First-principles data

* a-InGaZnO4 model prepared by cooling at 3 K/ps, O atom (bonded to 2 In and 1 Zn; 3.05 Å from the defect) at an O vacancy holding one H (charge +1; as H on metal; the missing O was bonded to 2 Ga and 1 Zn; nearest metals Ga at 1.7 Å, Zn at 1.8 Å, Ga at 2.1 Å, Zn at 3.6 Å and In at 3.6 Å): DFT (r2SCAN) (remark: such values missed their lab check; a learned potential made the glass; includes a lasting rearrangement of the glass) quadrupole coupling C_Q of ¹⁷O 6.06 MHz, field-gradient asymmetry η 0.19
* alpha-quartz SiO2, O vacancy neighboring a substitutional C impurity at the Si site, charge -1, spin 1/2, about C1 symmetry, nucleus: O with 1 C at 1.35 Å and 1 Si at 1.69 Å, 1.35 Å from the atom with the most spin: r2SCAN on HSE06 geometries (remark: in a test radical the isotropic part was over 25% off the all-electron value) isotropic ¹⁷O hyperfine coupling a -38.8 MHz, axial ¹⁷O hyperfine coupling b (A∥ = a + 2b) -17.9 MHz